DFT results

- Fd-3m LaMg2(100) on P63/mmc BaAgP(10-10): r2SCAN+rVV10 with HSE06 band edges (remark: this method failed a lab check: a barrier's change between two metals on one substrate) electron barrier 0.45 eV, hole barrier 0.28 eV